DFT results

Compound	Space group	Case	Theory	Result
orthorhombic InGaPSb	Pmm2	biaxial ε∥ = +2.4%, (100) plane	GGA-PBE	energy relative to the unstrained cell 10.72 meV/atom; mean in-plane stress, positive in tension 2.449 GPa
Mg2Pb3Se5	I4/mmm	-	HSE03	computed smallest direct gap 1.026 eV
orthorhombic InAl6PAs6	Imm2	using the GaAl6PAs6 cell parameters	GGA-PBE	mean distance to the nearest neighbour 2.454 Å; mean distance from the In site to its 4 nearest neighbours 2.604 Å
tetragonal Ba2SnTiO6	P4/mmm	biaxial ε∥ = -1.5%, (110) plane	rigid-ion Morse (force field)	volume 13.2 Å³ per atom